AgMnO3 [Im-3] was studied in r2SCAN+U, where its L* equals 61, its CIE a* equals -3, its colour coordinate b* equals -4 and its metric chroma C*ab equals 5.
orthorhombic Ca6MgAg2 [Immm] was studied in r2SCAN, where its N(EF) equals 0.89 per eV per atom.